Calculated properties

Calculations on tetragonal Pt4MnSr2Sb3 (P-4m2) with r2SCAN yield a ρ of 10.2 g/cc.
Calculations on Ca2AgGa3Ge4 (P-4m2) with r2SCAN yield a ρ of 5.50 g/cc.
With r2SCAN, we obtain for tetragonal Au2CoTa (P4mm) a ρ of 16.5 g/cc.
With r2SCAN+rVV10, we obtain for hexagonal Sr5As3H (P63/mcm) a ρ of 4.52 g/cc.
Calculations on hexagonal RhSc6Te2 (P-62m) with r2SCAN yield a ρ of 5.26 g/cc.
With r2SCAN, we obtain for orthorhombic Sn2Mg3O7 (Cmc21) a ρ of 5.30 g/cc.
With r2SCAN+U, we obtain for monoclinic SrMo3O14P2 (P21/m) a ρ of 4.15 g/cc.
Calculations on cubic V4SbTe8 (F-43m) with r2SCAN+rVV10 yield a ρ of 6.15 g/cc.
Calculations on tetragonal GaPt3Sr2Ge4 (P-4m2) with r2SCAN yield a ρ of 9.35 g/cc.
Calculations on monoclinic SnGeSe2 (P21/m) with r2SCAN+rVV10 yield a ρ of 5.86 g/cc.
With r2SCAN, we obtain for tetragonal CoLaSb2 (P4/nmm) a ρ of 7.39 g/cc.
With r2SCAN, we obtain for tetragonal PaC2 (protactinium dicarbide) (I4/mmm) (remark: elastically unstable) a ρ of 10.6 g/cc.
Calculations on tetragonal Au4SrGe3 (P4/mmm) with r2SCAN yield a ρ of 10.9 g/cc.
With r2SCAN+rVV10, we obtain for tetragonal GaAuMg2Se4 (I-42m) a ρ of 5.24 g/cc.
With r2SCAN, we obtain for Pt2Ge (P4/nmm) a ρ of 16.1 g/cc.
Calculations on monoclinic ZrMnBa2S6 (P21/c) with r2SCAN yield a ρ of 4.41 g/cc.